Calculated properties

Task: estimate the binary-encounter-Bethe (BEB) theory on Hartree-Fock orbitals with an ωB97M-V threshold result for gaseous SbCl2(OiPr) (name: dichloro(isopropoxo)antimony) (remark: not checked against measurements).
Answer: electron energy at which the ionization cross section peaks 74 eV

Task: estimate the HSE06-D3//r2SCAN+rVV10 result for SiH3(NMe2) adsorbed on α-cristobalite SiO2(101) with 4.9 OCH3 per nm² (intact molecule, surface coverage 0.61 nm^-2) (remark: not checked against measurements; at best metastable, as a reacted form is lower in r2SCAN+rVV10).
Answer: ΔE_ads (negative means binding) -0.46 eV

Q: What does LAK on r2SCAN geometries give for an O atom (bonded to 1 In, 1 Ga and 2 Zn; 3.04 Å from the defect) at an O vacancy holding one H (charge +1; as H on metal; the missing O was bonded to 4 Zn; nearest metals Zn at 1.9 Å, Zn at 1.9 Å, Zn at 1.9 Å, Zn at 2.2 Å and Ga at 3.4 Å) in amorphous In-Ga-Zn oxide (In:Ga:Zn = 5:1:6) (remark: such values missed their lab check; a learned potential made the glass)?
A: The ¹⁷O QCC (C_Q) is 1.93 MHz.

Q: What does PBEsol ΔSCF on r2SCAN+rVV10 geometries give for a C atom (bonded to H and 2 C, and to 2 Co of the surface; one of 2 alike) of intact adsorbed thiophene on pristine Co(0001) (adsorbate coverage of 1.19 per nm²) (remark: its lab check passed, but had no case like this; at best metastable, as a reacted form is lower)?
A: The BE(C 1s) relative to the Fermi edge with single-line experimental calibration is 284.72 eV.

Task: estimate the PBE0-D3(BJ)/SMD//B3LYP-D4 result for OH⁻ attack on a Ge(SiH₃)(OH)₂-SiH₃ cluster representing SiGe with Ge–Si bond rupture in aqueous medium (no added explicit waters, c(etchant) = 1 mol dm⁻³, via an associative pathway) (remark: this method missed its lab check; the change with temperature is unreliable; with so few waters the barrier may be far off; ωB97M-V's barriers for Ge and SiGe are far above those from measured etch rates).
Answer: log10 of the Eyring rate constant per bond (s⁻¹) at 80 °C and 1 M etchant 4.9

Task: estimate the r2SCAN+rVV10 result for the reaction La-O + CH3OH → La-OCH3 + H-O of one molecule with one La-O bond in amorphous phase of La₂Si₂O₇ (at one 2.36 Å bond picked for a low transition state, with the attacked La bonded to 6 O, and the leaving O to 1 Si and 2 La at angles of 101° and 165° to the bond, with the molecule beside it, before it reacts) (remark: a learned potential made the glass; other bonds change too).
Answer: d(La–O) between the attacked and leaving atoms 2.42 angstrom, interatomic distance from the attacked La center to the O of the reacting molecule 2.46 angstrom, d(O_molecule–H_transferred) 1.02 angstrom and interatomic distance between the departing O and the migrating H 3.40 angstrom

Task: estimate the HSE06 result for a rhenium dopant on a titanium site in antiferrodistortive TiSrO₃ (charge +2, spin 1/2, about C1 symmetry, nucleus: Re with 6 O at 1.84 to 1.96 Å, part of the defect and with the most spin) (remark: some of the distortion may be the host's own).
Answer: Voronoi spin population of the atom 0.655 electrons, s-orbital spin population in the atom's PAW sphere 0.006 electrons, PAW-sphere p spin population of the atom 0.005 electrons and d contribution to the site's PAW-sphere spin magnetisation 0.687 electrons

Q: What does HSE06 ΔSCF on r2SCAN+rVV10 geometries give for a C atom (bonded to 3 C and Pt) of intact adsorbed Pt(MeCp)Me3 on clean monoclinic HfO₂(-111) surface (adsorbate coverage of 0.76 per nm²) (remark: its lab check passed, but had no case like this)?
A: The C 1s BE (vs. E_vac of the adsorbate-free surface, one-point calibration to experiment) is 290.61 eV.

Task: estimate the RPBE//rev-vdW-DF2 result for O transfer to the surface (MoO₂Br₂* → MoOBr₂* + O*) on the Si-terminated (112) slab of tetragonal MoSi₂ with a preadsorbed Cl layer of 8.1 atoms nm⁻² (lateral cell area: 1.24 nm²) (remark: the surface itself rearranges; an adsorbed state may be short-lived; the layer has a lower arrangement that the search missed; the layer rearranges into a higher form than its reference, and a lower one may exist; may include a further rebuilding of the surface; the reactant is unbound in this method, so this means little).
Answer: activation barrier relative to the adsorbed reactant 1.61 eV

Task: estimate the r2SCAN-D4/SMD//B3LYP-D4 result for the aqueous cleavage of the Si-N bond of Si(NH2)3-NH2 (a cluster model of silicon nitride) by H3PO4 (2 further explicit waters, etchant at 1 mol/L, associative path) (remark: this method missed its lab check; ωB97M-V's Si-N barriers are far below those from measured etch rates).
Answer: Gibbs energy of activation at 25 °C taken as the largest increase from the reactants or any preceding minimum 49.2 kJ mol⁻¹ and log10 of the Eyring rate constant per bond (s⁻¹) at 25 °C and 1 M etchant 4.2

Q: What does RPBE//rev-vdW-DF2 give for the reaction HfCpCl2* → HfCpCl* + Cl* on Hf/N-terminated HfN(100)?
A: The activation barrier relative to the adsorbed reactant is 0.53 eV.

Task: estimate the PBEsol ΔSCF on r2SCAN+rVV10 geometries result for a surface O atom (bonded to H and 2 Zn; 0.1 Å above the adsorbate-free surface's top heavy atom) beside the adsorbed product of the step OH* + AcOH → OAc* + H2O on hydroxylated wurtzite ZnO(0001) (5.6 bridging OH/nm²) (adsorbate coverage of 0.92 per nm²) (remark: the slab has an unscreened polarization field; the slab's own field lowers the top's lines by roughly 0.2 eV against the substrate's; the product may have lower forms).
Answer: O 1s BE (vs. E_vac of the adsorbate-free surface, one-point calibration to experiment) 534.40 eV and O 1s CLS relative to the substrate component 0.87 eV

Q: What does r2SCAN+rVV10 give for one N2 molecule in amorphous phase of GeO₂ (static structure, most stable location in one simulation box, center-to-nearest-atom distance in undisturbed glass: 3.41 Å, shortest contact: N···O 3.13 Å) (remark: a learned potential made the glass)?
A: The highest harmonic eigenfrequency of the guest with the glass immobilised is 2500 cm-1, the ω_harm of the guest (2nd highest mode, fixed host) is 90 cm-1, the 3rd highest guest harmonic frequency in the frozen-host approximation is 90 cm-1, the 4th largest harmonic wavenumber of the guest species with the host immobilized is 60 cm-1, the 5th largest harmonic wavenumber of the guest species with the host immobilized is 40 cm-1 and the 6th largest harmonic wavenumber of the guest species with the host immobilized is 40 cm-1.

Q: What does r2SCAN give for Zn at the coincidence-site interface joining W(001) to TiN(001) (one impurity atom per 0.80 nm², near-coincidence match of 8:9 surface cells, in-plane rotation 45°, misfit accommodated by straining TiN -0.2% and -0.2%) (remark: this method missed its lab check; an idealized interface, with no sites tried inside the TiN)?
A: The Rice-Wang strengthening energy per solute atom (positive = strengthening, negative = embrittling), solute remaining on the TiN surface is 2.01 eV and the change in ideal work of separation per unit area on solute segregation, solute remaining on the TiN surface is 0.40 J/m².

Q: What does PBEsol give for a step kink (step edge ∥ [1-11]) on the (110) surface of AlRu in Pm-3m (bulk-terminated, derived from the (6 5 -2) and (10 7 -2) vicinals with kink separations of 8.6 and 12.0 Å and terrace widths of 8.0 and 8.9 Å respectively, mean of four kink variants) (remark: the same calculation in r2SCAN+rVV10 missed its lab check; not converged with the slab's thickness or the k-mesh; negative in at least one functional, perhaps from numerical error or the kinks' interaction; may include a rearrangement that the flat terrace's cell can't make)?
A: The formation energy per kink is 243 meV.

Q: What does r2SCAN ΔSCF on r2SCAN+rVV10 geometries give for an F atom (bonded to C; one of 4 alike) of intact adsorbed hexafluorobutadiene on pristine TiN(100) (adsorbate coverage of 0.86 per nm²) (remark: not checked against measurements; partly dissociated, with a bond stretched by over 18%; at best metastable, as a reacted form is lower)?
A: The ΔE_B(F 1s) + Φ(adsorbate-free surface), relative to the average over 4 F bonded to C in gaseous C₄F₆ is -4.63 eV, the initial-state part of the F 1s shift (relative to F bonded to C in gaseous C4F6, a mean over 4 such atoms, after adding the adsorbate-free surface's work function) is -2.23 eV and the final-state (screening) part of the F 1s shift (relative to F bonded to C in gaseous C4F6, a mean over 4 such atoms, after adding the adsorbate-free surface's work function) is -2.40 eV.